First-principles data

[r2SCAN+rVV10] a-SiO2 surface with an areal OH density of 4.1 × 10¹⁴ cm⁻², reaction O-H* + O-As(NMe2)2* → (O)2As(NMe2)* + HNMe2 (later ligand exchange; following O-H* + As(NMe2)3 → O-As(NMe2)2* + HNMe2; the grafted As is bonded to one O of the surface), 1.45 nm² supercell (remark: one patch of a glass that a learned potential made; the saddle covers only part of the step; so low a frequency is only rough): lower bound on the magnitude of the TS imaginary frequency = 73 cm⁻¹